r2SCAN+rVV10 predicts that MgHg7Te8 [R3m] has a V/N of 34.6 Å^3/atom.